First-principles data

crystal, space group, case, theory, remark, result
BaCuP, "P63/mmc, No. 194", electrons in the conduction band, r2SCAN with spin–orbit coupling, "The undoped crystal's own electrons and holes change the coefficient by 10 μV/K or more up to 10²⁰ per cm³ at 300 K, up to 10²¹ at 600 K and up to 10²¹ at 900 K, and the second set's often at heavier doping and lower temperature too. Those values, of which some even have their sign reversed, hang on the overlap, and on giving electrons and holes the same relaxation time. r2SCAN can close a real gap. HSE06 gives these bands no gap", Seebeck coefficient at 900 K (doping 1e+18 per cm³) 2 μV/K
InGaAlSb3, "Imm2, No. 44", hole carriers, HSE06 with spin–orbit coupling, -, Seebeck coefficient at 900 K (doping 1e+21 per cm³) 70 μV/K
α-silver antimony sulfide, "C2/c, No. 15", hole carriers, HSE06 with spin–orbit coupling, -, Seebeck coefficient at 900 K (doping 1e+18 per cm³) 782 μV/K; Seebeck coefficient at 900 K (doping 1e+19 per cm³) 584 μV/K; Seebeck coefficient at 900 K (doping 1e+20 per cm³) 386 μV/K; Seebeck coefficient at 900 K (doping 1e+21 per cm³) 188 μV/K
Ge3TeSe2, "P21/m, No. 11", hole carriers, r2SCAN with spin–orbit coupling, "The undoped crystal's own electrons and holes change the coefficient by 10 μV/K or more up to 10¹⁸ per cm³ at 300 K, up to 10¹⁹ at 600 K and up to 10²⁰ at 900 K, and the second set's often at heavier doping and lower temperature too. Those values, of which some even have their sign reversed, hang on the gap, and on giving electrons and holes the same relaxation time. r2SCAN usually makes a gap too narrow. HSE06 gives these bands a gap of 0.42 eV", Seebeck coefficient at 900 K (doping 1e+19 per cm³) -58 μV/K
α-vanadia, -, hole carriers, HSE06 with spin–orbit coupling, -, Seebeck coefficient at 900 K (doping 1e+19 per cm³) 642 μV/K; Seebeck coefficient at 900 K (doping 1e+20 per cm³) 444 μV/K
Pd2As, "Cmc21, No. 36", electrons in the conduction band, r2SCAN with spin–orbit coupling, "The undoped crystal's own electrons and holes change the coefficient by 10 μV/K or more up to 10²¹ per cm³ at 300 K, up to 10²¹ at 600 K and up to 10²¹ at 900 K, and the second set's often at heavier doping and lower temperature too. Those values hang on the overlap, and on giving electrons and holes the same relaxation time. r2SCAN can close a real gap. HSE06 gives these bands no gap", Seebeck coefficient at 900 K (doping 1e+21 per cm³) -5 μV/K
TiFeCoGa, "F-43m, No. 216", hole carriers, HSE06 with spin–orbit coupling, -, Seebeck coefficient at 900 K (doping 1e+18 per cm³) 484 μV/K; Seebeck coefficient at 900 K (doping 1e+19 per cm³) 445 μV/K; Seebeck coefficient at 900 K (doping 1e+20 per cm³) 256 μV/K; Seebeck coefficient at 900 K (doping 1e+21 per cm³) 100 μV/K
LaSe2 (lanthanum diselenide), "P4/nmm, No. 129", hole carriers, r2SCAN with spin–orbit coupling, "The undoped crystal's own electrons and holes change the coefficient by 10 μV/K or more up to 10²⁰ per cm³ at 300 K, up to 10²¹ at 600 K and up to 10²¹ at 900 K, and the second set's often at heavier doping and lower temperature too. Those values hang on the overlap, and on giving electrons and holes the same relaxation time. r2SCAN can close a real gap", Seebeck coefficient at 900 K (doping 1e+18 per cm³) 2 μV/K; Seebeck coefficient at 900 K (doping 1e+19 per cm³) 2 μV/K; Seebeck coefficient at 900 K (doping 1e+21 per cm³) 0 μV/K